DFT results

BeZn2Se2Te (space group P3m1)
functional: TASK
mean electron effective mass: 0.20 electron masses

Cs2HfBr5I (space group I4mm), +2% biaxial strain in the (110) plane
functional: DFT (r2SCAN)
remark: doubtful
mean electron effective mass: 1.65 electron masses